First-principles data

Within DFT-PBEsol, migration of the In_Ti–V_Ti pair in C54 TiSi₂ (path: the lowest for long-range travel along one line) (remark: a rival form or path lies close; not checked against measurements) is found to have an activation volume for migration (positive when the barrier increases with pressure) of 8.8 Å3, a rate of change of the diffusion barrier with equibiaxial tensile strain in the (001) plane of -152 meV/% and a strain coefficient of the migration energy under uniaxial tension along [100] of -59 meV/%. Within r²SCAN+rVV10, ferroelectric t-PbTiO₃(001) (P4mm) between (001)-oriented platinum plates with no voltage across them (17 cation planes thick, ending in TiO2, fcc Pt strained to fit the film, abrupt single-domain model) (remark: not checked against measurements) is found to have a P_z(E = 0) of the mid-film structure of 85.7 μC cm⁻², an electric displacement field at the center of the film of 84.9 μC cm⁻², an out-of-plane lattice strain in the center of the film relative to bulk under the same in-plane strain of -0.9 % and a mean bulk cation–anion polar displacement along the out-of-plane direction of 0.41 Å.